{"compound": "amorphous SiO2 with 4.1 OH/nm²", "system": "band of the O-H stretch of hydrogen-bonded OH bonded to Si (the lower in wavenumber of 2 such; one mode per cell) at the reacting site after the step O-H* + SiMe3Cl → O-SiMe3* + HCl, supercell cross-section 1.5 nm²", "method": "rev-vdW-DF2", "remark": "one small patch, and a learned potential made the glass; the product may have lower forms", "average length of the bonds undergoing the stretching vibration [Å]": 0.992}
{"compound": "adsorbate-free Si(001)-(2x1)", "system": "band of the Si-P stretch of PH2 bonded to Si (mixed with the skeletal bend at Si bonded to C, P and two Si; skeletal bend at CH bonded to three Si; one mode per cell) at the reacting site after the step PH3(g) → PH2* + H* (at the two atoms of one dimer (bare Si and bare C)), supercell cross-section 2.4 nm²", "method": "rev-vdW-DF2", "remark": "the product may have lower forms", "average length of the bonds undergoing the stretching vibration [Å]": 2.285}